Simulation summary

r2SCAN+D4 predicts that tellurium(IV) fluoride [P212121, No. 19] has a formation energy from the elements of -2.25 eV atom⁻¹. As measured, it has a formation enthalpy of -1032.2 kJ/mol, or -2.1396 eV/atom (298 K).
r2SCAN+rVV10 gives BiSc3Te2 [Cmcm, No. 63] a formation energy from the elements of -1.21 eV atom⁻¹.
r2SCANh gives Ca8Zn7SnO16 [Cm] a formation energy from the elements of -2.32 eV atom⁻¹.
r2SCAN+rVV10 predicts that MgZn2Se3 [Imm2, No. 44] has a formation energy from the elements of -1.02 eV atom⁻¹.
DFT-r2SCAN predicts that CuGe2P3 [Cc] has a formation energy from the elements of -0.14 eV atom⁻¹.
DFT-r2SCAN predicts that ScAlF6 [Fm-3m, No. 225] has a formation energy from the elements of -4.07 eV atom⁻¹.
DFT-r2SCAN predicts that W7Mo [P4/mmm] has a formation energy from the elements of 0.00 eV atom⁻¹.
DFT-r2SCAN predicts that YHfF7 [P21, No. 4] has a formation energy from the elements of -4.27 eV atom⁻¹.